First-principles data

Task: estimate the RPBE on rescaled r2SCAN geometries result for a free-standing 1.27 nm diameter [111] nanowire of Cu in Fm-3m (69 atoms per repeat) (remark: not checked against measurements).
Answer: excess energy with respect to bulk at 0 K 0.323 eV per atom and excess energy per unit nominal surface area at 0 K 1.37 J m⁻²